DFT results

| Compound | Symmetry | System | observed | Theory | Remark | Result |
|---|---|---|---|---|---|---|
| hexagonal Al2 Ir1 Mg4 Pt1 | No. 187 | -1% (0001) biaxial strain | - | DFT-PBEsol | - | density of electronic states g(E) within roughly 0.2 eV on either side of the Fermi level 0.404 states/eV per atom; strain energy 2.618 meV/atom; average in-plane stress (σ$_{xx}$ + σ$_{yy}$)/2 (tensile > 0) -2.562 GPa |
| orthorhombic Ge1 Se2 | No. 43 | shear strain of +5.4% between the [100] and [010] directions | unstrained Ge1 Se2 (amorphous): optical gap = 2.2 eV (optical absorption) | r²SCAN0 | - | computed E$_{gap}$ 3.34 eV |
| rhombohedral Ca2 La1 O6 Ta1 | No. 148 | - | - | DFT-HSE06 | - | elastic stiffness constant C$_{33}$ 205.4 GPa; elastic stiffness constant C$_{44}$ 62.47 GPa; Poisson's ratio (Hill) 0.287; aggregate compressional wave velocity V$_{P}$ 6.274 km/s; transverse acoustic velocity v$_{T}$ in polycrystalline form 3.429 km/s; Θ$_{D}$ (elastic) 467.6 K |
| rhombohedral C3 Ti2 V2 | No. 160 | pressure: 12 GPa | - | WC | - | density of electronic states g(E) within roughly 0.2 eV on either side of the Fermi level 0.459 states/eV per atom |
| monoclinic Cu$_{2}$SiS$_{3}$ | - | pressure: 10 GPa | - | PET-OMat-S+D3(BJ) (machine-learned potential) | - | volume 15.6 Å³ per atom |
| NaNbWO6 | P-421m | +1% biaxial strain in the (001) plane | - | DFT-PBEsol | doubtful | effective mass of electrons 0.85 m_e |
| LaCu2Ga2 | P4/nmm | - | - | DFT-PBEsol | - | computed E$_{gap}$ 0.00 eV |
| monoclinic Al2 Cu3 In1 Se6 | No. 5 | - | - | rVV10 | - | computed minimum direct energy gap 0.284 eV |
| orthorhombic K2 Li2 Se4 Ti1 | No. 21 | - | - | SevenNet-l3i5+D3(BJ) (machine-learned potential) | - | volume 25.3 Å³ per atom |
| hexagonal ordered Hf$_{2}$Sc$_{0.5}$Ga$_{0.5}$N | No. 187 | +2% strain along [1-100], no Poisson relaxation | - | PET-MAD-S 1.6 (machine-learned potential) | - | strain energy 5.301 meV/atom; uniaxial stress (tension positive) 5.043 GPa |
| triclinic tetrathiafulvalene (C$_{6}$H$_{4}$S$_{4}$) | - | pressure: 0.5 GPa | - | HSE06+D3(BJ) | without LO-TO splitting | highest optical phonon frequency at Γ 3255 cm^-1 |
| alpha-KrF2 | I4/mmm | at 1 GPa | - | HSE06+D3 | - | volume 18.4 Å³ per atom |
| HfTiCr4 | Pmma | -3% uniaxial strain along [100] | - | DFT-HSE06 | - | density of electronic states g(E) within roughly 0.4 eV on either side of the Fermi level 0.438 states/eV per atom; strain energy 8.331 meV/atom; uniaxial stress (tension positive) -6.237 GPa |
| cubic Ca1 Pb3 | No. 221 | -2% (001) biaxial strain | - | DFT (LDA) | doubtful | density of electronic states g(E) within roughly 0.2 eV on either side of the Fermi level 0.425 states/eV per atom; avg. Fermi velocity v$_{F}$ 5.332 10⁵ m/s |
| monoclinic Pt6 Si1 Sr2 | No. 12 | - | - | DFT-PBEsol | - | ΔH$_{f}$ -0.71 eV/atom |
| rhombohedral Nb1 Se12 Y6 | No. 148 | -3% (0001) biaxial strain | - | DFT-r2SCAN | - | computed E$_{gap}$ 0.00 eV |